NiSi2, A step (close-packed, with a square microfacet) on the (111) surface, fluorite structure, unreconstructed, terrace ending in a whole Si-Ni-Si layer, one layer high, from the vicinal (112) surface with terraces 8.8 Å wide, lowest-energy edge termination in PBEsol at midway chemical potentials, whose least coordinated atom is Si with 5 neighbours, stoichiometric; LDA on rescaled PBEsol geometries (remark: such dipoles came out smaller than the few measured ones); step dipole moment per repeat unit (positive when it reduces the work function) -0.300 D
Rh (rhodium) (space group Fm-3m, #225), step edge parallel to [010] between (100) terraces, unreconstructed, one layer high, from the vicinal (301) surface with terraces 5.7 Å wide; RPBE on rescaled PBEsol geometries (remark: such dipoles came out smaller than the few measured ones); step dipole moment per repeat unit (positive when it reduces the work function) 0.222 D
Al (aluminum) (space group Fm-3m, #225), step edge parallel to [011] between (100) terraces, unreconstructed, one layer high, from the vicinal (5 -1 1) surface with terraces 7.1 Å wide; r2SCAN+rVV10 on rescaled PBEsol geometries (remark: such dipoles came out smaller than the few measured ones); step dipole moment per repeat unit (positive when it reduces the work function) 0.045 D
Ir (space group Fm-3m), A step (close-packed, with a square microfacet) on the (111) surface, unreconstructed, one layer high, from the vicinal (557) surface with terraces 13.3 Å wide; r2SCAN+rVV10 on rescaled PBEsol geometries (remark: such dipoles came out smaller than the few measured ones); step dipole moment per repeat unit (positive when it reduces the work function) 0.139 D
NiAl (nickel monoaluminide) (space group Pm-3m, #221), step edge parallel to [1-11] between (110) terraces, unreconstructed, one layer high, from the vicinal (6 5 -1) surface with terraces 12.9 Å wide; GGA-PBEsol (remark: such dipoles came out smaller than the few measured ones); step dipole moment per repeat unit (positive when it reduces the work function) 0.195 D
WSi2 (tungsten disilicide), step edge parallel to [1-11] between (110) terraces, C11b structure, unreconstructed, one layer high, from the vicinal (3 2 -1) surface with terraces 9.8 Å wide, third lowest-energy edge termination in PBEsol at midway chemical potentials, whose least coordinated atom is W with 5 neighbours, with 1 fewer Si atom per period than the crystal and its terraces would have; LDA on rescaled PBEsol geometries (remark: such dipoles came out smaller than the few measured ones); step dipole moment per repeat unit (positive when it reduces the work function) 0.300 D
CoSi2, open step along [11-2] on the (111) surface, fluorite structure, unreconstructed, terrace ending in a whole Si-Co-Si layer, one layer high, from the vicinal (153) surface with terraces 5.6 Å wide, second lowest-energy edge termination in PBEsol at midway chemical potentials, whose least coordinated atom is Si with 5 neighbours, stoichiometric; GGA-PBEsol (remark: such dipoles came out smaller than the few measured ones); step dipole moment per repeat unit (positive when it reduces the work function) 0.168 D
Al3Sc (scandium trialuminide), {100}-microfaceted close-packed step (A step) on the (111) surface, L12 structure, unreconstructed, one layer high, from the vicinal (112) surface with terraces 6.7 Å wide, lowest-energy edge termination in PBEsol at midway chemical potentials, whose least coordinated atom is Sc with 7 neighbours, with 0.33 more Sc atoms per period than the crystal and its terraces would have; LDA on rescaled PBEsol geometries (remark: such dipoles came out smaller than the few measured ones); step dipole moment per repeat unit (positive when it reduces the work function) 0.507 D